Computed values

Nb2MoVS8 [P-6m2], P-for-S substitution (P_S) (site 2 of 4), 1 in 24
functional: r2SCAN+D3(BJ)-ATM
remark: doubtful
cell spin magnetic moment: 8.217 Bohr magnetons

MnFeSi [P-62m], (10-10) facet, 21.8 Å film
functional: HSE06
mean density of states in a window of roughly ±0.2 eV centred on EF: 0.257 states/eV per atom
spin polarisation in the vicinity of the Fermi level: -36.15 %
maximum local spin moment: 3.840 Bohr magnetons

HfCo2Al5 [I4/mmm]
functional: r2SCAN
mean density of states in a window of roughly ±0.4 eV centred on EF: 0.393 states/eV per atom

ZrNi4Cu [F-43m], neutral Cu antisite on the Zr site (CuZr), 24-atom cell, from the pure elements
functional: HSE06
remark: doubtful: it includes the strain energy of another functional's geometry
formation energy: 4.23 eV

HfTaVSi6 [P2]
functional: r2SCAN
mean density of states in a window of roughly ±0.4 eV centred on EF: 0.273 states/eV per atom

Pb2TiNbO6 [Fm-3m]
functional: HISS
mean density of states in a window of roughly ±0.4 eV centred on EF: 0.229 states/eV per atom

YInGaN3, (100)-oriented film, about 11 Å thick (on the ordered crystal's own axes), with As for the outermost N
functional: PBEsol
mean nearest-neighbour distance: 2.126 angstrom
separation of the outermost nuclei along the surface normal: 10.88 angstrom
nearest-neighbor distance between a substituted site and the rest of the film: 2.422 angstrom

La2Co4SiGeN2 [Amm2]
functional: PBEsol
mean density of states in a window of roughly ±0.4 eV centred on EF: 0.796 states/eV per atom
spin polarisation in the vicinity of the Fermi level: 6.32 %
arithmetic mean of the Voigt and Reuss shear moduli: 77.64 GPa
polycrystalline Young's modulus (Hill): 201.2 GPa
highest zone-center phonon frequency of the computed cell: 754.0 1/cm
maximum local spin moment: 0.335 Bohr magnetons

skippenite (Bi2Se2Te), S-for-Se substitution (SSe), 1 in 14
functional: PET-MAD-S 1.6 (machine-learned potential)
remark: doubtful: it includes the strain energy of another functional's geometry
substitution energy E_sub: 0.08 eV

lanthanum vanadate [I41/a], (001) facet, 8.9 Å film
functional: r2SCAN+SOC
ionization potential: 7.08 eV

LuCu2Si2 [I4/mmm], (100) surface, 3.9 Å film
functional: PBEsol
surface energy σ: 1.79 J/m²

Ta2W5 [R-3m], (0001) facet, 6.4 Å film
functional: r2SCAN
mean nearest-neighbour distance: 2.651 angstrom
distance between the top and bottom atomic planes of the slab: 5.102 angstrom
closest atom–atom distance: 2.551 angstrom

MnRh5In4 [P4/mmm], (110) facet, 8.9 Å film
functional: r2SCAN
mean density of states in a window of roughly ±0.2 eV centred on EF: 0.561 states/eV per atom
spin polarisation in the vicinity of the Fermi level: -2.92 %
maximum local spin moment: 4.209 Bohr magnetons

YRh3Sn2 [P6mm], neutral Rh-on-Sn antisite, 36-atom cell
functional: r2SCAN
mean density of states in a window of roughly ±0.4 eV centred on EF: 0.500 states/eV per atom

CuAgHgSiS4 [I-4]
functional: PET-OMAD-S (machine-learned potential)
ΔHf: -0.40 eV atom⁻¹

OsOCl2 [Immm], N-for-O substitution (NO), 1 in 9
functional: HSE06+D3(BJ)
remark: doubtful
substitution energy E_sub: 1.60 eV